Calculated properties

r²SCAN on r²SCAN+rVV10 geometries predicts that the reaction Ga-O + H2O → Ga-OH + H-O of one molecule with one Ga-O bond in non-crystalline InGaZnO<sub>4</sub> (at one 2.13 Å bond picked for a low transition state, with the attacked Ga bonded to 5 O, and the leaving O to 2 Zn, 1 In and 1 Ga at angles of 93°, 121° and 129° to the bond) (remark: the same calculation in r2SCAN+rVV10 missed its lab check on reaction energies; a learned potential made the glass; other bonds change too; the search is unsure in glasses with a metal; the molecule falls apart with no barrier) has a reaction energy (from the free gas and the empty glass, negative if favourable) of -0.16 eV.
rev-vdW-DF2//r²SCAN+rVV10 predicts that the reaction ZnEt* → Zn* + Et* (further dissociation; following ZnEt2 → ZnEt* + Et*; the grafted Zn is bonded to one N of the surface) on unpassivated TiN(100) surface (lateral cell area of 1.16 nm²) (remark: not checked against measurements; its electronic state is in doubt; the initial surface has a lower form) has a reaction energy of -0.22 eV.
r²SCAN on r²SCAN+rVV10 geometries gives the reaction Si-O + HBr → Si-Br + H-O of one molecule with one Si-O bond in amorphous SiO_x network with stoichiometry x = 1.75 (represented by Si<sub>40</sub>O<sub>70</sub>) (minimum from a search over such bonds) (remark: the same calculation in r2SCAN+rVV10 missed its lab check on reaction energies; the glass is a bond-switching model) a reaction energy (from the free gas and the empty glass, negative if favourable) of -0.12 eV.
RPBE//r²SCAN+rVV10 gives the reaction SiH4 → SiH3* + H* (dissociative adsorption) on bare Ta(110) (1.23 nm² cell) (remark: not checked against measurements; other bonds change too) a reaction energy (from the separated reactants to the product) of -3.07 eV.
RPBE//rev-vdW-DF2 predicts that the reaction Ta(N(CH3)2)2* → Ta(N(CH3)2)* + N(CH3)2* on Al-terminated Al3Ta(110) precovered with 17.2 Al per nm² (lateral cell area: 1.4 nm²) (remark: this method puts whole depositions too far uphill; the surface itself rearranges; an adsorbed state may be short-lived) has a reaction energy (each species adsorbed separately) of -0.26 eV.
rev-vdW-DF2 predicts that RhCl(PF₃)₂* + BH₂* → Rh(PF₃)₂* + BH₂Cl* on Rh(100) (remark: this method puts whole depositions too far uphill; a bond is so stretched that an adsorbate may be little more than its pieces; a ligand is bound by another atom than usual) has a reaction energy (each species adsorbed separately) of 0.84 eV.
rev-vdW-DF2 predicts that the reaction Al(C2H5)(MeCp)* → Al(MeCp)* + C2H5* on Al-terminated D023-ZrAl3(110) (remark: this method puts whole depositions too far uphill) has a reaction energy (each species adsorbed separately) of -0.11 eV.
r²SCAN on r²SCAN+rVV10 geometries gives the reaction Si-O + HBr → Si-Br + H-O of one molecule with one Si-O bond in non-crystalline Si<sub>4</sub>O<sub>5</sub>N<sub>2</sub> (one bond chosen as representative, 1.64 Å long, coordination 3 O + 1 N at the attacked Si and 2 Si at the leaving O, angle at that O 117°) (remark: the same calculation in r2SCAN+rVV10 missed its lab check on reaction energies; a learned potential made the glass) a reaction energy (from the free gas and the empty glass, negative if favourable) of 2.27 eV.
PBE0-D3(BJ) on r²SCAN+rVV10 geometries predicts that the reaction Sn-O + H2O → Sn-OH + H-O of one molecule with one Sn-O bond in non-crystalline SnO<sub>2</sub> (one bond chosen as representative, 2.04 Å long, coordination 7 O at the attacked Sn and 3 Sn at the leaving O, angles to the bond at that O 109° and 133°) (remark: the same calculation in r2SCAN+rVV10 missed its lab check on reaction energies; a learned potential made the glass; other bonds change too; the search is unsure in glasses with a metal) has a reaction energy (from the free gas and the empty glass, negative if favourable) of 0.97 eV.
r²SCAN+rVV10//rev-vdW-DF2 predicts that the reaction Hf(NH2)CpCl3* → HfCpCl3* + NH2* on Hf/N-terminated HfN(100) (remark: this method puts whole depositions too far uphill) has a reaction energy (each species adsorbed separately) of 0.03 eV.
optB88-vdW//rev-vdW-DF2 predicts that CH<sub>3</sub>CHCH<sub>2</sub>* → CH<sub>3</sub>CHCH* + H* on the Si/Ti-terminated C54-TiSi<sub>2</sub>(131) surface (lattice parameters a < b < c) (remark: not checked against measurements) has a reaction energy (each species adsorbed separately) of -0.04 eV.
rev-vdW-DF2//r²SCAN+rVV10 predicts that the reaction CH3* + H* → CH4(g) (recombinative desorption) at two top atoms that face each other across a trough (Si-CH3 and Ge-H) on Si(110) slab with the remaining surface sites capped by H atoms (lateral cell size 1.25 nm²) (remark: not checked against measurements) has a reaction energy (to the separated products) of 1.66 eV, a reaction energy (to the adsorbed products, before desorption) of 1.56 eV and a desorption energy of the gaseous product of 0.11 eV.
optB88-vdW//rev-vdW-DF2 gives the reaction Al(EtCp)Cl2* → AlCl2* + (EtCp)* on Al-terminated NiAl(100) (remark: this method puts whole depositions too far uphill; an adsorbate's ring lies on the surface, and has nearly left its metal) a reaction energy (each species adsorbed separately) of -0.47 eV.
RPBE//rev-vdW-DF2 gives bond scission in SiH<sub>3</sub>SiH<sub>2</sub>* to give SiH<sub>3</sub>* and SiH<sub>2</sub>* on Si-terminated Mo<sub>3</sub>Si(110) with a pre-existing O adlayer of 5.9 atoms per nm² (lateral cell area: 1.35 nm²) (remark: not checked against measurements; the layer rearranges into a higher form than its reference, and a lower one may exist; an adsorbate has partly split) a reaction energy (each species adsorbed separately) of -0.24 eV.
rev-vdW-DF2//r²SCAN+rVV10 predicts that the reaction SiH2Cl2(g) + H* → SiH2Cl* + HCl(g) (exchange with a surface group; the molecule's Si atom gives one of its own H atoms to the leaving group, and takes the surface's) at a surface Al atom on hydrogen-covered AlN(0001) (H on 75% of the outermost-layer atoms, 1.00 nm² cell) (remark: not checked against measurements; other bonds change too) has a reaction energy (from the separated reactants to the separated products) of -0.77 eV.
optB88-vdW//rev-vdW-DF2 predicts that I atom transfer from adsorbed AlClI<sub>2</sub> to the Al-terminated Ni<sub>2</sub>Al<sub>3</sub>(10-11) surface, leaving AlClI* (remark: this method puts whole depositions too far uphill) has a reaction energy (each species adsorbed separately) of -0.06 eV.
r²SCAN+rVV10//rev-vdW-DF2 gives the dissociation of adsorbed CH<sub>3</sub>CH<sub>2</sub>CH<sub>2</sub> into adsorbed CH<sub>3</sub>CHCH<sub>2</sub> and H on Mo/Si-terminated tetragonal MoSi<sub>2</sub>(110) (remark: not checked against measurements) a reaction energy (each species adsorbed separately) of -0.10 eV.
r²SCAN+rVV10 gives the reaction In (second layer) + Ge (top layer) → In (top layer) + Ge (second layer) (direct exchange between the top two layers; the two bonded atoms swap places directly, with no adatom or vacancy to help) on clean Ge(001) 2×1 (lateral cell area of 2.56 nm²) (remark: not checked against measurements; the reference surface relaxed to a lower form) a reaction energy of -0.48 eV and a reaction energy (to the product, at the best site found) of -0.58 eV.
optB88-vdW//rev-vdW-DF2 predicts that the reaction Mo(cyclo[CCHCHCHCH])(Cp)* → Mo(Cp)* + cyclo[CCHCHCHCH]* on Mo/N-terminated β-Mo2N(001) (remark: this method puts whole depositions too far uphill; an adsorbate's ring lies on the surface, and has nearly left its metal) has a reaction energy (each species adsorbed separately) of 0.29 eV.
r²SCAN+rVV10//rev-vdW-DF2 predicts that the reaction acac* → CH3C(CH)O* + CH3CO* on Co/Si-terminated CoSi2(110) (acac: acetylacetonate) (remark: not checked against measurements) has a reaction energy (each species adsorbed separately) of -0.15 eV.
r²SCAN+rVV10//rev-vdW-DF2 gives the reaction RuO* → Ru* + O* on Al/Ru-terminated RuAl(110) (remark: this method puts whole depositions too far uphill; the slab's lower magnetic state isn't used) a reaction energy (each species adsorbed separately) of -0.72 eV.
r²SCAN+rVV10 predicts that the reaction Ga-O-H* + Sn(NMe2)4 → Ga-O-Sn(NMe2)3* + HNMe2 (next cycle's ligand exchange; following O-H* + GaMe3 → O-GaMe2* + CH4 and then O-GaMe2* + H2O → O-GaMe(OH)* + CH4 and then O-GaMe(OH)* + H2O → O-Ga(OH)2* + CH4; the grafted Ga is bonded to one O and one OH of the surface) on α-cristobalite SiO<sub>2</sub>(101) surface with 4.9 single silanol groups/nm² (lateral cell size 1.63 nm²) (remark: not checked against measurements; the starting surface has a lower form) has a reaction energy (from the separated reactants to the separated products) of -1.46 eV, a reaction energy (from the separated reactants to the adsorbed products, before desorption) of -2.73 eV and a desorption energy of the gaseous product of 1.27 eV.
optB88-vdW//rev-vdW-DF2 gives the reaction SiH2I2* → SiH2I* + I* on Ni-terminated δ-Ni2Si(100) (axes b < a < c) precovered with 5.7 Cl per nm² (1.05 nm² cell) (remark: not checked against measurements; an adsorbed state may be short-lived; it may split as it lands) a reaction energy (each species adsorbed separately) of -1.17 eV.
optB88-vdW//rev-vdW-DF2 predicts that the elementary step CH<sub>3</sub>CHCHC* → CH<sub>2</sub>CHCHC* + H* on the Al/Cu-terminated η2-CuAl(001) surface, with cell axes ordered b < c < a (remark: not checked against measurements) has a reaction energy (each species adsorbed separately) of -0.08 eV.